Calculated properties

CsTcF5 (Pmc21, #26)
functional: r²SCAN
formation energy: -2.73 eV per atom

RbPbPS4 (P212121, #19)
functional: r2SCAN+rVV10
formation energy: -0.84 eV per atom